First-principles data

Task: estimate the PBEsol result for the (100) surface plane of zirconium titanate (Pmn2_1) (d_slab = 5.8 Å).
Answer: mean nearest-neighbour distance 1.839 Å, extent of the slab's atomic coordinates along the surface normal 5.124 Å and smallest interatomic separation 1.802 Å

Task: estimate the PBEsol result for the (110) surface plane of LuNiZnIn (F-43m) (d_slab = 9.1 Å).
Answer: mean nearest-neighbour distance 2.669 Å, extent of the slab's atomic coordinates along the surface normal 8.057 Å and smallest interatomic separation 2.594 Å

Task: estimate the PBEsol result for the (010) surface plane of Rb2K3Cl5 (C2/m) (d_slab = 10.7 Å).
Answer: mean nearest-neighbour distance 3.203 Å, extent of the slab's atomic coordinates along the surface normal 8.188 Å and smallest interatomic separation 3.129 Å

Q: What does PBE give for the (100) surface plane of YTiSi (P4/nmm) (d_slab = 8.1 Å)?
A: The mean nearest-neighbour distance is 2.717 Å, the extent of the slab's atomic coordinates along the surface normal is 6.018 Å and the smallest interatomic separation is 2.597 Å.

Task: estimate the PBE result for the (010) surface plane of Fe2GaN3 (Imm2) (d_slab = 18.9 Å) (remark: doubtful).
Answer: mean nearest-neighbour distance 1.829 Å, extent of the slab's atomic coordinates along the surface normal 17.81 Å and smallest interatomic separation 1.713 Å

Task: estimate the r²SCAN+D3(BJ) result for an atomically thin sheet of MoSSe (P-3m1) (3 layers thick).
Answer: mean nearest-neighbour distance 2.446 Å, vertical height h between the lowest and highest atoms 15.84 Å and average layer-to-layer distance 6.285 Å

Task: estimate the PBE result for the (11-20) surface plane of Ir2GaPb (P-6m2) (d_slab = 3.9 Å).
Answer: mean nearest-neighbour distance 2.534 Å, extent of the slab's atomic coordinates along the surface normal 3.714 Å and smallest interatomic separation 2.435 Å

Q: What does PBE+D3(BJ) give for an atomically thin sheet of γ-gallium selenide (R3m) (1-layer)?
A: The mean nearest-neighbour distance is 2.463 Å, the vertical height h between the lowest and highest atoms is 4.817 Å and the lattice parameter along the a axis is 3.770 Å.

Q: What does PBEsol give for the (010) surface plane of M'-yttrium tantalate (P2/c) (d_slab = 10.8 Å)?
A: The mean nearest-neighbour distance is 1.958 Å, the extent of the slab's atomic coordinates along the surface normal is 9.980 Å and the smallest interatomic separation is 1.844 Å.

Task: estimate the PBEsol result for the (11-20) surface of VN (P63mc) (8.9 Å film).
Answer: mean nearest-neighbour distance 1.847 Å, extent of the slab's atomic coordinates along the surface normal 7.596 Å and smallest interatomic separation 1.821 Å

Q: What does PBEsol give for the (110) surface plane of IrSn2 (Fm-3m) (d_slab = 4.5 Å)?
A: The mean nearest-neighbour distance is 2.666 Å, the extent of the slab's atomic coordinates along the surface normal is 2.267 Å and the smallest interatomic separation is 2.666 Å.

Task: estimate the PBEsol result for the (001) surface plane of HT-clinoenstatite magnesium metasilicate (d_slab = 7.4 Å).
Answer: mean nearest-neighbour distance 1.696 Å, extent of the slab's atomic coordinates along the surface normal 6.162 Å and smallest interatomic separation 1.557 Å

Task: estimate the PBEsol result for the (001) surface plane of indium (Cmce) (d_slab = 5.1 Å).
Answer: mean nearest-neighbour distance 2.826 Å, extent of the slab's atomic coordinates along the surface normal 2.627 Å and smallest interatomic separation 2.826 Å

Q: What does rev-vdW-DF2 give for a sheet of WMoSe2Te2 (Cm) (2 layers)?
A: The mean nearest-neighbour distance is 2.604 Å, the vertical height h between the lowest and highest atoms is 10.61 Å and the average layer-to-layer distance is 6.871 Å.

Task: estimate the PBEsol result for the (110) surface plane of Heusler Ni2MnIn (d_slab = 4.2 Å).
Answer: mean nearest-neighbour distance 2.470 Å, extent of the slab's atomic coordinates along the surface normal 2.757 Å and smallest interatomic separation 2.415 Å

Q: What does PBE give for the (100) surface of WMoN2 (Imm2) (8.6 Å film)?
A: The mean nearest-neighbour distance is 2.123 Å, the extent of the slab's atomic coordinates along the surface normal is 7.051 Å and the smallest interatomic separation is 2.079 Å.

Q: What does PBE give for the (11-20) surface plane of A7 antimony (d_slab = 10.9 Å)?
A: The mean nearest-neighbour distance is 2.854 Å, the extent of the slab's atomic coordinates along the surface normal is 8.442 Å and the smallest interatomic separation is 2.759 Å.

Q: What does PBE give for the (0001) surface plane of hcp copper (P6_3/mmc) (d_slab = 19.1 Å)?
A: The mean nearest-neighbour distance is 2.565 Å, the extent of the slab's atomic coordinates along the surface normal is 16.91 Å and the smallest interatomic separation is 2.565 Å.

Q: What does PBEsol give for the (010) surface plane of IrPtSi2 (P2_1/m) (d_slab = 3.6 Å)?
A: The mean nearest-neighbour distance is 2.350 Å, the extent of the slab's atomic coordinates along the surface normal is 2.427 Å and the smallest interatomic separation is 2.340 Å.

Task: estimate the PBE result for the (010) surface plane of Ta2WMo3 (Amm2) (d_slab = 4.6 Å).
Answer: mean nearest-neighbour distance 2.611 Å, extent of the slab's atomic coordinates along the surface normal 2.346 Å and smallest interatomic separation 2.543 Å

Q: What does PBE give for the (11-20) surface plane of ilmenite magnesium metastannate (d_slab = 5.3 Å)?
A: The mean nearest-neighbour distance is 2.015 Å, the extent of the slab's atomic coordinates along the surface normal is 4.451 Å and the smallest interatomic separation is 1.984 Å.

Q: What does r²SCAN give for the (0001) surface of HfNi3 (R-3m) (6.3 Å film)?
A: The mean nearest-neighbour distance is 2.559 Å, the extent of the slab's atomic coordinates along the surface normal is 4.245 Å and the smallest interatomic separation is 2.549 Å.

Task: estimate the r²SCAN result for the (100) surface plane of LaNi2Ge2 (I4/mmm) (d_slab = 6.2 Å).
Answer: mean nearest-neighbour distance 2.470 Å, extent of the slab's atomic coordinates along the surface normal 4.299 Å and smallest interatomic separation 2.260 Å

Q: What does PBEsol give for the (001) surface of Ni (Fm-3m) (6.9 Å film)?
A: The mean nearest-neighbour distance is 2.407 Å, the extent of the slab's atomic coordinates along the surface normal is 5.099 Å and the smallest interatomic separation is 2.407 Å.

Q: What does PBE give for the (010) surface plane of Fe2PtNi (C2/m) (d_slab = 5.4 Å)?
A: The mean nearest-neighbour distance is 2.457 Å, the extent of the slab's atomic coordinates along the surface normal is 3.878 Å and the smallest interatomic separation is 2.431 Å.

Q: What does PBEsol give for the (001) surface plane of manganese phosphide (Pnma) (d_slab = 5.8 Å)?
A: The mean nearest-neighbour distance is 2.260 Å, the extent of the slab's atomic coordinates along the surface normal is 5.106 Å and the smallest interatomic separation is 2.234 Å.

Q: What does PBE give for the (0001) surface plane of Au2InGa2 (P6_3/mmc) (d_slab = 19.7 Å)?
A: The mean nearest-neighbour distance is 2.677 Å, the extent of the slab's atomic coordinates along the surface normal is 17.59 Å and the smallest interatomic separation is 2.588 Å.

Q: What does PBEsol give for the (100) surface of TiIrO4 (Cmmm) (6.4 Å film)?
A: The mean nearest-neighbour distance is 1.894 Å, the extent of the slab's atomic coordinates along the surface normal is 5.686 Å and the smallest interatomic separation is 1.840 Å.

Q: What does r²SCAN give for the (10-10) surface plane of Pd6GeSi2 (P-62m) (d_slab = 22.7 Å)?
A: The mean nearest-neighbour distance is 2.435 Å, the extent of the slab's atomic coordinates along the surface normal is 21.09 Å and the smallest interatomic separation is 2.343 Å.

Task: estimate the r²SCAN+D3(BJ) result for a sheet of Sn3SSe5 (P31m) (1 layer).
Answer: mean nearest-neighbour distance 2.655 Å, vertical height h between the lowest and highest atoms 3.171 Å and lattice parameter along the a axis 6.568 Å

Q: What does PBEsol give for the (100) surface plane of cadmium oxide (P4_2/mnm) (d_slab = 6.1 Å)?
A: The mean nearest-neighbour distance is 2.095 Å, the extent of the slab's atomic coordinates along the surface normal is 3.654 Å and the smallest interatomic separation is 2.080 Å.

Q: What does PBEsol give for the (010) surface plane of In2AlSb2As (Imm2) (d_slab = 13.3 Å)?
A: The mean nearest-neighbour distance is 2.626 Å, the extent of the slab's atomic coordinates along the surface normal is 11.46 Å and the smallest interatomic separation is 2.553 Å.